Computed values

Compound  System  Method  Remark  Result
reaction Ru(dmpd)2* + O* → Ru(dmpd)* + CH3C(CH2)CHC(CH3)CH2O* on Ru(0001) precovered with 5.0 O per nm²  1.59 nm² cell, dmpd: 2,4-dimethylpentadienyl  harmonic transition-state theory on rev-vdW-DF2  this method missed its lab check on clean surfaces' barriers; the barrier may be far too high, as the path may not begin at the reactant's lowest pose; the path may rise further; only an estimate, as no saddle converged; may be too fast, as any rise to the separated fragments isn't counted  log10 of the forward rate constant in s⁻¹ (200 °C, per site at unit coverages) 3.0; log10 of the forward rate constant in s⁻¹ (300 °C, per site at unit coverages) 5.0; log10 of the forward rate constant in s⁻¹ (400 °C, per site at unit coverages) 6.5
elementary step NiCl2* → NiCl* + Cl* on NiAl(110) (Al/Ni termination, CH3 precoverage 7.5 nm⁻²)  0.94 nm² cell  harmonic transition-state theory on rev-vdW-DF2  this method missed its lab check on clean surfaces' barriers; the layer rearranges into a higher form than its reference, and a lower one may exist; the layer has a lower arrangement that the search missed; the saddle has no imaginary mode on a rigid slab; the barrier may be too low, as DFT didn't follow the whole path  log10 of the forward rate constant in s⁻¹ (200 °C) 6.9; log10 of the forward rate constant in s⁻¹ (300 °C) 7.9; log10 of the forward rate constant in s⁻¹ (400 °C) 8.6
Ir(111) surface step CH3CH2OH(a) → CH2CH2OH(a) + H(a) (1.9 MeCp/nm² preadsorbed)  1.61 nm² cell  harmonic transition-state theory on optB88-vdW//rev-vdW-DF2  the same calculation in rev-vdW-DF2 missed its lab check on clean surfaces' barriers  log10 of the forward rate constant in s⁻¹ (200 °C) 2.8; log10 of the forward rate constant in s⁻¹ (300 °C) 4.4; log10 of the forward rate constant in s⁻¹ (400 °C) 5.5; log10 of the backward rate constant in s⁻¹ (300 °C, per site at unit coverages) 4.5
the reaction COH* → CO* + H* on Rh(100)  -  harmonic transition-state theory on r2SCAN+rVV10//rev-vdW-DF2  the same calculation in rev-vdW-DF2 missed its lab check on barriers  log10 of the forward rate constant in s⁻¹ (200 °C) 3.1; log10 of the forward rate constant in s⁻¹ (300 °C) 4.7; log10 of the forward rate constant in s⁻¹ (400 °C) 5.9; log10 of the backward rate constant in s⁻¹ (300 °C, per site at unit coverages) -2.1
SiH2Cl2* dissociation into SiHCl2* and H* on Si-terminated Mo3Si(110) with 5.9 preadsorbed I atoms per nm²  1.35 nm² cell  harmonic transition-state theory on r2SCAN+rVV10//rev-vdW-DF2  the same calculation in rev-vdW-DF2 missed its lab check on clean surfaces' barriers; an adsorbed state may be short-lived  log10 of the forward rate constant in s⁻¹ (200 °C) -0.1; log10 of the forward rate constant in s⁻¹ (300 °C) 2.0; log10 of the forward rate constant in s⁻¹ (400 °C) 3.4; log10 of the backward rate constant in s⁻¹ (300 °C, per site at unit coverages) 12.7
reaction Al(CH3)2* + CuCl* → Al(CH3)2Cl* + Cu* on Al/Cu-terminated η2-CuAl(001) (axes b < c < a)  -  harmonic transition-state theory on r2SCAN+rVV10//rev-vdW-DF2  the same calculation in rev-vdW-DF2 missed its lab check on barriers  log10 of the forward rate constant in s⁻¹ (200 °C, per site at unit coverages) 10.4; log10 of the forward rate constant in s⁻¹ (300 °C, per site at unit coverages) 10.9; log10 of the forward rate constant in s⁻¹ (400 °C, per site at unit coverages) 11.2; log10 of the backward rate constant in s⁻¹ (300 °C, per site at unit coverages) 12.4
Si3H8* splitting into SiH3SiH2* and SiH3* on the (112) facet of tetragonal MoSi2, Si-terminated, with 9.7 CO per nm² preadsorbed  1.24 nm² cell  harmonic transition-state theory on RPBE//rev-vdW-DF2  the surface itself rearranges; the layer rearranges into a lower form than its reference; the layer has a lower arrangement that the search missed; counts from the reactant's rearranged layer; may include a further rebuilding of the surface; only an estimate, as no saddle converged; the reactant is unbound in this method, so this means little  log10 of the forward rate constant in s⁻¹ (200 °C) -13.8; log10 of the forward rate constant in s⁻¹ (300 °C) -8.8; log10 of the forward rate constant in s⁻¹ (400 °C) -5.3
iodine-assisted abstraction BH3* + I* → BH2* + HI* on Mo(110) precovered with 6.2 I per nm²  1.12 nm² cell  harmonic transition-state theory on rev-vdW-DF2  this method missed its lab check on clean surfaces' barriers; the barrier may be too high, as the path starts above the reactants' lowest state  log10 of the forward rate constant in s⁻¹ (200 °C, per site at unit coverages) -7.1; log10 of the forward rate constant in s⁻¹ (300 °C, per site at unit coverages) -3.3; log10 of the forward rate constant in s⁻¹ (400 °C, per site at unit coverages) -0.7; log10 of the backward rate constant in s⁻¹ (300 °C, per site at unit coverages) 10.5
surface reaction Al(CH3O)Cl* → Al(CH3O)* + Cl* on aluminum-terminated D023-ZrAl3(110)  -  harmonic transition-state theory on rev-vdW-DF2  this method missed its lab check on barriers  log10 of the forward rate constant in s⁻¹ (200 °C) 5.5; log10 of the forward rate constant in s⁻¹ (300 °C) 6.7; log10 of the forward rate constant in s⁻¹ (400 °C) 7.6; log10 of the backward rate constant in s⁻¹ (300 °C, per site at unit coverages) 11.3
reaction CH2C(C)CH* → CH2CC* + CH* on Al-terminated RuAl(100) precovered with 1.9 tmm per nm²  1.07 nm² cell, tmm: trimethylenemethane  harmonic transition-state theory on r2SCAN+rVV10//rev-vdW-DF2  the same calculation in rev-vdW-DF2 missed its lab check on clean surfaces' barriers; the barrier may be far too high, as the path may not begin at the reactant's lowest pose  log10 of the forward rate constant in s⁻¹ (200 °C) 0.9; log10 of the forward rate constant in s⁻¹ (300 °C) 3.1; log10 of the backward rate constant in s⁻¹ (300 °C, per site at unit coverages) 2.7
reaction Hf(CH3O)(MeCp)2N* → Hf(CH3O)(MeCp)2* + N* on Hf/N-terminated HfN(100)  -  harmonic transition-state theory on r2SCAN+rVV10//rev-vdW-DF2  the same calculation in rev-vdW-DF2 missed its lab check on barriers  log10 of the forward rate constant in s⁻¹ (200 °C) -16.5; log10 of the forward rate constant in s⁻¹ (300 °C) -11.4; log10 of the forward rate constant in s⁻¹ (400 °C) -7.8; log10 of the backward rate constant in s⁻¹ (300 °C, per site at unit coverages) 8.0
elementary step *NH → *H + *N on the Al-terminated (10-11) surface of Ni2Al3  -  harmonic transition-state theory on rev-vdW-DF2  this method missed its lab check on barriers  log10 of the forward rate constant in s⁻¹ (200 °C) -0.1; log10 of the forward rate constant in s⁻¹ (300 °C) 2.3; log10 of the forward rate constant in s⁻¹ (400 °C) 3.9; log10 of the backward rate constant in s⁻¹ (300 °C, per site at unit coverages) -2.8